Computed values

[GGA-PBEsol] Bi3SbS2Te2Se2 in Cm (remark: doubtful: it includes the strain energy of another functional's geometry): energy of mixing ΔE_mix (reference states: Bi3SbS2Te4 and Bi3SbS2Se4, both in space group Cm) = -12.84 meV per atom